First-principles data

We ran PW6B95-D3(BJ)//ωB97X-D3(BJ) on the gas-phase reaction VOCl3 + HN(CH3)2 → VO(N(CH3)2)Cl2 + HCl (remark: the same calculation in ωB97M-V missed its lab check on activation energies) and found that its activation enthalpy at 298 K (from separated reactants, singlet path) is 38.7 kJ/mol.
When the gas-phase reaction AlH(CH3)2 + (CH3)2NNH2 → AlH(CH3N(CH3)NH)(CH3) + CH4 is calculated with CCSD(T)//ωB97X-D3(BJ) (remark: the same calculation in ωB97M-V missed its lab check on activation energies), the activation enthalpy at 298 K (from separated reactants, singlet path) is 11.9 kJ/mol.
We ran r2SCAN-D4//ωB97X-D3(BJ) on the gas-phase proton-transfer reaction Rh(CH2CHCH2)3 + CH3CH2OH → Rh(CH2CHCH2)2(CH3CH2O) + CH3CHCH2 (remark: the same calculation in ωB97M-V missed its lab check on activation energies; the saddle lies below the separated products) and found that its activation enthalpy at 298 K (from separated reactants, singlet path) is 25.1 kJ/mol.
We ran PBE0-D3(BJ)//ωB97X-D3(BJ) on the gas-phase abstraction Sc(MeCp)3 + OH → Sc(cyclo[C(CH2)CHCHCHCH])(MeCp)2 + H2O (remark: the same calculation in ωB97M-V missed its lab check on activation energies; the saddle lies below the separated products) and found that its activation enthalpy at 298 K (from separated reactants, doublet path) is -183.8 kJ/mol.
When the gas-phase abstraction Ir(acac)(cod) + CH3 → Ir(CH3C(O)CHC(CH2)O)(cod) + CH4 (acac: acetylacetonate, cod: 1,5-cyclooctadiene) is calculated with PBE0-D3(BJ)//ωB97X-D3(BJ) (remark: the same calculation in ωB97M-V missed its lab check on activation energies), the activation enthalpy at 298 K (from separated reactants, doublet path) is 22.7 kJ/mol.